First-principles data

The band of the Ga-O stretch of OH bonded to Ga (the higher in wavenumber of 2 such; one mode per cell) at the reacting site before the step O-H* + SiMe3(NMe2) → O-SiMe3* + HNMe2 on amorphous InGaZnO4 with a surface OH density of 6.9 nm⁻² (slab model with a cell area of 1.2 nm²) was studied in rev-vdW-DF2 (remark: not checked against measurements; one small patch, and a learned potential made the glass), where its infrared intensity (per cell, field normal to the surface) equals 23 km/mol.